Formula, Space group, System, Theory, Remark, Result, experimental value
ordered Ta0.5Nb0.5N, No. 187, -, LDA, -, formation energy from the elements -1.58 eV per atom, -
CdSn3O4, -, "2D slab, uniaxially strained in-plane by +2%, normal to a shortest lattice vector", PBEsol, doubtful, CBM depth below vacuum 2.73 eV, -
Li3Ge, Fm-3m, on the lattice of Li3Pb, PBEsol, -, elastic tensor component C44 26.93 GPa, -
Ge7C, P-43m, -, PBEsol, -, lowest zone-center optical phonon frequency (negative if imaginary) 80.02 1/cm, -
ScInO3, No. 155, -, PBE, -, elastic tensor component C33 213.0 GPa; elastic tensor component C44 63.97 GPa; VRH Poisson's ratio 0.320; polycrystalline longitudinal sound velocity 6.741 km s⁻¹; transverse elastic wave velocity in the polycrystal 3.470 km s⁻¹; Debye temperature from elastic constants 495.3 K, -
PtPd2NiGe4, No. 6, "(001) biaxial strain, ε = -1.5%", PBE, -, lattice parameter a 5.633 Å; b-axis lattice constant 3.579 Å; unit-cell parameter c 6.276 Å; calculated density 9.936 g/cm^3; ⟨dNN⟩ 2.464 Å; shortest bond length from Ni to its first coordination sphere 2.436 Å, -
Ga2PSb, P-4m2, -, PET-OMAD-S (machine-learned potential), without LO-TO splitting, maximum zone-center phonon frequency (no LO-TO splitting) 320 1/cm, -
ordered Ta0.5Nb0.5Co2, No. 187, -, SevenNet-0 (machine-learned potential), without LO-TO splitting, maximum zone-center phonon frequency (no LO-TO splitting) 300 1/cm, -
TlGaNP, No. 160, at 3 gigapascals, SevenNet-l3i5 (machine-learned potential), -, volume 16.8 A^3/atom, -
Ni2CrGaO5, P63/mmc, -, r²SCAN, -, magnetic moment 0.00 μB per atom, -
ordered Nb0.5Ta0.5, No. 123, -, LDA, -, calculated electronic band gap 0.00 eV, -
Fe2PdNiB2, Cm, -, PET-OMat-S (machine-learned potential), -, volume 9.8 A^3/atom, -
ordered W0.5Mo0.5SSe, No. 8, "(100) biaxial strain, ε = +0.75%", r2SCAN+D3(BJ), doubtful, CBM effective mass 0.82 m0, -
6H-SiC, -, relaxed from P63mc polymorph 2, PBE, -, calculated electronic band gap 2.01 eV, "band gap = 2.86 eV (6H, 300 K)"
Hg2Cd3S4Se, R3m, -, WC, doubtful: it includes the strain energy of another functional's geometry, formation energy from the elements -0.43 eV per atom, -
ordered Sn0.2Si0.8C, No. 160, +1.5% [1-100]/[0001] shear strain, PBE, -, CBM effective mass 0.39 m0, -
KNaFeF4, No. 107, -, r²SCAN, -, magnetic moment 0.00 μB per atom, -
ScCd2, No. 141, -, PET-OMat-S (machine-learned potential), -, formation energy from the elements -0.19 eV per atom, -
Ir5Co3Al8, No. 38, -, LDA, -, volume 12.4 A^3/atom, -
Al2GeO5, No. 62, constrained to the Al2SiO5 lattice, HSE06, -, calculated electronic band gap 6.14 eV, -
ordered Sc0.5In0.5N, No. 123, -, PBEsol, without LO-TO splitting, maximum zone-center phonon frequency (no LO-TO splitting) 507 1/cm, -
CsCl-type CoSi, No. 221, -, PBEsol, doubtful: the cell is unstable against strain in DFT, elastic tensor component C11 192.3 GPa; elastic tensor component C12 240.6 GPa; elastic tensor component C44 76.47 GPa, -
Cu3N, Pm-3m, "-3.6% uniaxial strain along [001], other dimensions held", AM05, -, strain energy 17.22 meV/atom; uniaxial normal stress (compression negative) -12.13 GPa, -
AlScInN3, No. 15, "C2 ordered phase, 71% dissimilar pairs", vdW-DF-C09, doubtful: it includes the strain energy of another functional's geometry, total energy with respect to the Imm2-ordered phase -4.001 meV/atom, -